Computed values

When Te(O) in monoclinic hafnium oxide (charge +1, spin 1/2, on the O site with 3 Hf at a mean 2.08 Å, about C1 symmetry, nucleus: Hf with 6 O at 2.02 to 2.26 Å and 1 Te at 2.93 Å, 2.93 Å from the atom with the most spin) is calculated with DD-PBE0 on HSE06 geometries (remark: this charge is never the stable one; the isotropic part lacks core polarization), the isotropic ¹⁷⁷Hf hyperfine coupling a is 13.0 MHz and the axial ¹⁷⁷Hf hyperfine coupling b (A∥ = a + 2b) is 1.81 MHz. When Nb migration by the vacancy mechanism in ScAl (Pm-3m) (on Al's site, paired with a vacancy of Al) is calculated with r²SCAN (remark: this method missed its lab check; the whole cell distorts, so it may depend on the cell's size; an upper bound), the activation energy of diffusion at a fixed vacancy concentration is 3.08 eV. We ran PBEsol on HSE06 geometries on C(Al)-Si(Al) in sapphire (alumina) (charge +1, spin 1/2, about C3 symmetry, nucleus: Al with 6 O at 1.82 to 2.17 Å, 3.0 Å from the atom with the most spin, mean of 3 alike) (remark: the isotropic part lacks core polarization) and found that its isotropic ²⁷Al hyperfine coupling a is 7.51 MHz and its axial ²⁷Al hyperfine coupling b (A∥ = a + 2b) is 1.28 MHz. When an O atom (bonded to 4 In; 2.46 Å from the defect) at an O vacancy (charge +2; the missing O was bonded to 3 In; nearest metals In at 1.8 Å, In at 2.4 Å, In at 2.5 Å, In at 3.2 Å and In at 3.3 Å) in a-In–Ga–Zn–O with cation ratio In:Ga:Zn = 10:1:1 is calculated with r²SCAN (remark: such values missed their lab check; a learned potential made the glass; the sign means little, as η is near 1), the quadrupole coupling C_Q of ¹⁷O is -1.93 MHz and the field-gradient asymmetry η is 0.93. We ran r²SCAN on zirconium disilicide (Cmcm) (C49 phase (c < a < b setting), (010)[100] shear, remaining stress components relaxed to zero) and found that its volume change (at 18.6% shear strain) is 3.7 %, its volume change (at 19.2% shear strain) is 3.9 %, its volume change (at 19.7% shear strain) is 4.0 %, its volume change (at 20.1% shear strain) is 4.2 % and its volume change (at 21% shear strain) is 4.4 %. When an O atom (of a hydroxyl; neighbours Ga at 2.02 Å (which has 5 O), Ga at 2.15 Å (5 O), In at 2.32 Å (6 O); H at 0.991 Å; 0.99 Å from the defect) at interstitial H (charge +1; as a hydroxyl; nearest metals Ga at 2.5 Å, Ga at 2.6 Å, In at 2.8 Å, Ga at 2.8 Å and Ga at 2.8 Å) in a-InGaO (In:Ga = 1:5) is calculated with r²SCAN with a full core hole (remark: such values missed their lab check; a learned potential made the glass; includes a lasting rearrangement of the glass), the shift of the onset of the O K-edge absorption (relative to the same atom without the defect) is 1.61 eV and the shift of the centroid of the O K-edge absorption (relative to the same atom without the defect) is 0.53 eV. We ran r²SCAN+rVV10 on the etch step (*Si)2(*SiF)SiF → the surface without it + SiF2(g) (SiF2 leaving, with its neighbour's F; biaxially strained by -2%) on (2×1) Si(100) with one fluorine atom chemisorbed on each atom of the surface dimers (in-plane cell area of 1.14 nm²) (remark: the saddle covers only part of the step) and found that its zero-point correction to the activation barrier is -0.04 eV. When Li(Zn)-v(O) in wurtzite zinc oxide (P6₃mc) (charge 0, spin 1/2, about Cs symmetry, nucleus: Li with 3 O at 1.88 Å, part of the defect, 3.56 Å from the atom with the most spin) is calculated with DD-PBE0 on HSE06 geometries (remark: this charge is never the stable one), the isotropic ⁷Li hyperfine coupling a is 1.78 MHz, the axial ⁷Li hyperfine coupling b (A∥ = a + 2b) is 0.99 MHz, the quadrupole coupling eQVzz/h of ⁷Li is -0.40 MHz and the net spin on the atom (in its Voronoi cell) is 0.050 electrons. When the reaction MoO2Br2* + H* → MoO2Br* + HBr* on Si-terminated tetragonal MoSi2(112) precovered with 7.3 H per nm² (1.24 nm² cell) is calculated with RPBE//rev-vdW-DF2 (remark: the surface itself rearranges; the layer rearranges into a higher form than its reference, and a lower one may exist), the activation barrier from the separately adsorbed reactants is 1.07 eV. We ran r²SCAN+rVV10 on lithium- and tantalum-codoped wurtzite AlN, with 8.33% and 8.33% of cation sites occupied, respectively (unstressed, one Al₄₀Li₄Ta₄N₄₈ SQS, uniform polarity inversion across the flat-layer hexagonal state) and found that its mean travel of the anions relative to the cations is 1.073 Å and its effective charge of an anion over its travel is -2.98 e. When ferroelectric Pca21-phase ZrO₂ with uncompensated V_O (1.56% of O sites) ((111) film, in-plane strain -2% (biaxial), Zr₃₂O₆₃ cell, uniform P → −P path via the tetragonal structure) is calculated with PBEsol (remark: the same calculation in r2SCAN+rVV10 missed its lab check; real films switch at far lower fields), the intrinsic coercive field from the path's steepest slope (forward) is 8.6 MV/cm and the intrinsic coercive field from the path's steepest slope (backward) is 8.5 MV/cm. When 2H-MoTe₂ (space group P63/mmc) with V replacing 2% of the Mo atoms (2.6×10²⁰ cm⁻³) (bulk layered host at its undoped r2SCAN+rVV10 lattice constants, regularly spaced neutral dopants, without spin-orbit effects) is calculated with LAK on r²SCAN+rVV10 geometries (remark: not checked against measurements), the number of free holes per dopant is 1.